{"compound": "(010)-oriented MgAlSiP3 surface", "space_group": "Cm, monoclinic", "method": "r2SCAN meta-GGA", "surface energy [J/m2]": 0.8}
{"compound": "(113)-oriented HgAsP surface", "space_group": "P4_12_12, tetragonal", "method": "r2SCAN meta-GGA", "remark": "perhaps lowered by a distortion", "surface energy [J/m2]": 0.4}
{"compound": "(110)-oriented Hf2TaPt6 surface", "space_group": "Cmcm, orthorhombic", "method": "r2SCAN meta-GGA", "surface energy [J/m2]": 1.9}
{"compound": "(100)-oriented As2TeO8 surface", "space_group": "P2_1/c, monoclinic", "method": "r2SCAN meta-GGA", "surface energy [J/m2]": 0.6}
{"compound": "(0001)-oriented CoPd2Be15 surface", "space_group": "P3m1, trigonal", "system": "without spin polarization", "method": "r2SCAN meta-GGA", "surface energy [J/m2]": 2.3}
{"compound": "(20-23)-oriented Pd2Be17 surface", "space_group": "P-6m2, hexagonal", "method": "r2SCAN meta-GGA", "surface energy [J/m2]": 1.9}
{"compound": "(0001)-oriented TbInF4 surface", "space_group": "P3m1, trigonal", "method": "r2SCAN meta-GGA", "remark": "may be polar", "surface energy [J/m2]": 1.5}
{"compound": "(310)-oriented ScNb4C4H surface", "space_group": "I4/m, tetragonal", "method": "r2SCAN meta-GGA", "surface energy [J/m2]": 1.8}